Computed values

According to r2SCAN+rVV10, Br-site Cl (next to 3 Mn) in rhombohedral MnFeBr₄ (space group R3̄m) (1 in 16) (remark: doubtful: the cells may be in different spin or electronic states, so their differences needn't come from the stated change) has a substitutional energy of -0.6 eV.